Compound & Space group & Case & Method & Remark & Result \\
\hline
Ta$_{3}$CrSe$_{8}$ & P-6m2, #187 & - & r2SCAN+rVV10 & not the ground state & density of states within about 0.4 eV of the Fermi level 0.422 states/eV per atom; spin polarisation near the Fermi level 16.45 %; largest spin moment on one atom 2.831 μB \\
Ca$_{2}$Ni$_{3}$ZnSi$_{4}$ & C222, #21 & palladium-for-nickel substitution (4-fold site), 1 of 9 replaced & DFT (LDA) & - & density of states within about 0.4 eV of the Fermi level 0.430 states/eV per atom \\
tetragonal Ta$_{5}$Si$_{3}$ & - & - & rev-vdW-DF2 & - & density of states within about 0.4 eV of the Fermi level 0.378 states/eV per atom \\
SrCa$_{8}$Pd$_{6}$ & R-3, #148 & - & DFT-r2SCAN & - & density of states within about 0.4 eV of the Fermi level 0.433 states/eV per atom \\
Y3IrPdAgIn3 & P3 & neutral In vacancy, 27-atom cell & DFT-r2SCAN & - & density of states within about 0.4 eV of the Fermi level 0.527 states/eV per atom \\
ordered YPt$_{2}$In$_{0.5}$Ga$_{1.5}$ & P-4m2, #115 & - & DFT (LDA) & - & density of states within about 0.4 eV of the Fermi level 0.515 states/eV per atom \\
Zn$_{2}$Ga$_{3}$Al$_{6}$ & R-3m, #166 & - & vdW-DF2 & - & density of states within about 0.4 eV of the Fermi level 0.345 states/eV per atom \\
Nb$_{4}$AgSnC$_{2}$ & P-6m2, #187 & neutral interstitial tin, supercell size: 32 atoms & v2-sregTM & - & density of states within about 0.4 eV of the Fermi level 0.462 states/eV per atom \\
Hf$_{2}$WTiC$_{4}$ & R3m, #160 & neutral carbon-site vacancy (next to 3 Hf and 3 Ti), supercell size: 32 atoms & DFT-HSE06 & - & density of states within about 0.4 eV of the Fermi level 0.203 states/eV per atom \\
Zr$_{5}$NbC$_{6}$ & C2/m, #12 & - & DFT-PBEsol & - & density of states within about 0.4 eV of the Fermi level 0.223 states/eV per atom \\
Ta$_{10}$Ga$_{6}$C & P-31m, #162 & silicon-for-gallium substitution, 1 of 12 replaced & r2SCAN+SOC & - & density of states within about 0.4 eV of the Fermi level 0.398 states/eV per atom \\
La$_{8}$SnBi$_{3}$Te$_{4}$ & R-3m, #166 & - & r2SCAN+rVV10 & - & density of states within about 0.4 eV of the Fermi level 0.412 states/eV per atom \\
VMo4 & R-3m & - & SOGGA & - & density of states within about 0.4 eV of the Fermi level 0.566 states/eV per atom \\
ordered W$_{0.25}$Mo$_{0.75}$P$_{1.5}$As$_{0.5}$ & Cm, #8 & - & r2SCAN+rVV10 & - & density of states within about 0.4 eV of the Fermi level 0.178 states/eV per atom \\
Co$_{2}$PtNiAl$_{4}$ & R-3m, #166 & - & DFT-r2SCAN & - & density of states within about 0.4 eV of the Fermi level 0.230 states/eV per atom; spin polarisation near the Fermi level 34.22 %; largest spin moment on one atom 1.214 μB \\
La2Ni3PtSi3Ge & P-4m2 & - & DFT-PBEsol & - & density of states within about 0.4 eV of the Fermi level 0.578 states/eV per atom; energy of mixing from La2Ni3PtGe4 and La2Ni3PtSi4 in the P-4m2 structure 2.257 meV/atom \\
Ta$_{4}$V$_{2}$Si$_{5}$ & C2/c, #15 & antimony-for-silicon substitution (next to 3 Si, 5 Ta and 2 V), 1 of 20 replaced & DFT-HSE06 & - & density of states within about 0.4 eV of the Fermi level 0.422 states/eV per atom \\
HfCu4Zn4 & I4/mmm & In substituting for Zn, 1 in 12 & DFT-r2SCAN & - & density of states within about 0.4 eV of the Fermi level 0.307 states/eV per atom \\
In$_{2}$Se & P-3m1, #164 & lead-for-indium substitution, 1 of 18 replaced & DFT-r2SCAN & - & density of states within about 0.4 eV of the Fermi level 0.283 states/eV per atom \\
RhZn$_{7}$ & Fm-3m, #225 & neutral zinc-site vacancy (next to 12 Zn), supercell size: 32 atoms & vdW-DF-cx & - & density of states within about 0.4 eV of the Fermi level 0.355 states/eV per atom \\
Ti$_{3}$Pd$_{5}$ & P4/mmm, #123 & arsenic-for-titanium substitution (next to 10 Pd and 4 Ti), 1 of 12 replaced & DFT-r2SCAN & - & density of states within about 0.4 eV of the Fermi level 0.757 states/eV per atom \\
TaSn$_{3}$S$_{8}$ & P2/m, #10 & neutral sulfur-site vacancy (site 4 of 4), supercell size: 24 atoms & rVV10 & - & density of states within about 0.4 eV of the Fermi level 0.300 states/eV per atom \\
YZrMo$_{4}$ & F-43m, #216 & niobium-for-zirconium substitution, 1 of 4 replaced & rev-vdW-DF2 & - & density of states within about 0.4 eV of the Fermi level 0.831 states/eV per atom \\
Co2AuS4 & I41/amd & - & MS-B86bl & - & density of states within about 0.4 eV of the Fermi level 0.375 states/eV per atom \\